Calculated properties

Calculations on HfIrAu2 (P4/mmm) with DFT-r2SCAN yield a density of 18.67 g/cm^3, an average distance from each atom to its closest neighbor of 2.863 Å, a lattice parameter a of 4.048 Å, a cell length c of 4.150 Å and a ⟨dNN⟩ (Au site, 12-fold coordination) of 2.887 Å.
With PBEsol+DMFT, we obtain for Ta3W6NbMo2 (Immm) a maximum long-time d-shell magnetic moment in the paramagnetic phase of 0.085 μ_B, a maximum equal-time d-shell moment of 1.713 μ_B and a ratio of the quasiparticle effective mass to the band mass of 1.018.
With HSE03, we obtain for CsAs (Cmcm, no. 63) (remark: doubtful) a mean magnitude of the group velocity on the Fermi surface of 4.202 10⁵ m/s.
With DFT (LDA), we obtain for V2TaMoSi4 (Pmm2, no. 25) (remark: doubtful: it includes the strain energy of another functional's geometry) a ΔEf of -0.3 eV/atom.
Calculations on ThOHI (R-3m, no. 166) with rVV10 yield a ΔEf of -2.3 eV/atom.
Calculations on LaInZnSn (Pmmm) with DFT-HSE06 yield a computed band gap of 0.0 eV.
With PET-OMat-S (machine-learned potential), we obtain for CaZn3Al (I4mm, no. 107) a volume per atom of 20 Å³/atom.
With DFT-PBEsol, we obtain for MgInGaTe4 (I-4) a volume per atom of 33 Å³/atom.
With DFT-r2SCAN, we obtain for Sn3SSe2 (C2/c, no. 15) a density of 5.748 g/cm^3, an average distance from each atom to its closest neighbor of 2.923 Å, a lattice parameter a of 7.267 Å, a unit-cell edge length b of 12.65 Å, a cell length c of 7.287 Å and an angle β between the conventional lattice vectors a and c of 109.6 °.
Calculations on Cd2SnSiP4 (I-4, no. 82) (+2.4% biaxial strain in the (110) plane) with PET-OMat-S (machine-learned potential) yield an E_strained − E_unstrained of 10.36 meV/atom and a mean in-plane stress σ∥ (positive = tensile) of 2.829 GPa.
Calculations on Sn8S3SeTe4 (R-3m) (on the lattice of Pb8S3SeTe4) with DFT-r2SCAN (remark: doubtful: the gap is so narrow that the bands may be crossed or inverted) yield a computed minimum vertical band gap of 0.085 eV.
Calculations on NbNi2Ga (Fm-3m) (on the lattice of VNi2Ga) with DFT-PBEsol yield a DOS within ~0.2 eV of EF of 0.543 states/eV per atom, a mean magnitude of the group velocity on the Fermi surface of 3.420 10⁵ m/s and a largest local magnetic moment (spin contribution) of 0.000 μ_B.
Calculations on CaAgLaGa (F-43m, no. 216) with DFT-PBEsol (remark: without LO-TO splitting) yield a highest Γ-point phonon frequency of 171 cm-1.
With DFT-r2SCAN, we obtain for CuAg (P-3m1, no. 164) an e-ph resistivity at 300 K (I ∥ ab) of 3.403 μΩ·cm, a c-axis electron-phonon resistivity at 300 K of 3.535 μΩ·cm, an e-ph coupling constant of 0.232 and a 300 K electron mean free path of 24.29 nm.
Calculations on MgTiCuIn (P4mm) with DFT (LDA) yield a DOS within ~0.2 eV of EF of 0.808 states/eV per atom and a mean magnitude of the group velocity on the Fermi surface of 2.683 10⁵ m/s.
With r²SCAN+D4, we obtain for Cs2SeI4 (I4/mmm, no. 139) a conduction-band effective mass of 0.58 m0.
Calculations on Sc2ZrS4 (Cmmm) with r²SCAN-L yield a volume per atom of 20 Å³/atom.
With HISS, we obtain for Zr2N2Se (P63/mmc, no. 194) a lowest optical phonon frequency at Γ (imaginary shown as negative) of 73.78 cm-1.
With DFT-HSE06, we obtain for Cd3HgS3Te (Cm, no. 8) a mean nearest-neighbour (NN) distance of sulfur for a coordination number of 4 of 2.582 Å.
Calculations on ScFeGa5 (P4/mmm, no. 123) with PET-OMat-S (machine-learned potential) yield a ΔEf of -0.4 eV/atom.
With DFT-r2SCAN, we obtain for Na4BaP2 (R-3m, no. 166) (remark: without LO-TO splitting) a highest Γ-point phonon frequency of 249 cm-1.
With GAM, we obtain for Nb2GaC MAX phase (P63/mmc, no. 194) (+2.4% biaxial strain in the (10-10) plane) a volume per atom of 15 Å³/atom.
Calculations on Sn4Ge3Pb2Si (R3m, no. 160) with PET-OMAD-S (machine-learned potential) (remark: doubtful: the cell and its end members may not have kept one structure) yield a mixing enthalpy with respect to R3m Sn4Ge3Si3 and R3m Sn4Ge3Pb3 of 50.03 meV/atom.
With DFT-HSE06, we obtain for RbCa2Cl5 (Immm, no. 71) a computed band gap of 6.2 eV.
With DFT-PBEsol, we obtain for MgCuPtAl (F-43m) a ΔEf of -0.6 eV/atom.
With HSE03, we obtain for NbAu5 (Cmmm) (remark: doubtful: the average over energy may be far from the value at the Fermi level itself, and can even change the other way) a DOS within ~0.2 eV of EF of 0.679 states/eV per atom.
Calculations on Au3In (I4/mmm, no. 139) with DFT-r2SCAN (remark: without LO-TO splitting) yield a highest Γ-point phonon frequency of 134 cm-1.
With DFT-PBEsol, we obtain for RbBeCl3 (Cmc21, no. 36) (remark: without LO-TO splitting) a highest Γ-point phonon frequency of 622 cm-1.
Calculations on LiTa3O8 (Cm, no. 8) with DFT-PBEsol yield a mean high-frequency relative permittivity of 4.424 and a n_avg (long-wavelength limit, mean over directions) of 2.103.
With r²SCAN+D3(BJ), we obtain for InAlPAs (Pmm2, no. 25) (+1.5% uniaxial strain along [001], other dimensions held) an E_strained − E_unstrained of 1.780 meV/atom and a σ_uniaxial (tensile > 0) of 1.583 GPa.
Calculations on Ti3InN (Pm-3m) (+4.5% uniaxial strain along [001], other dimensions held) with DFT (LDA) (remark: without LO-TO splitting) yield a highest Γ-point phonon frequency of 603 cm-1.
Calculations on Mg4Zn3Ga (P4/mmm) with r²SCAN+SOC yield a ΔEf of -0.1 eV/atom.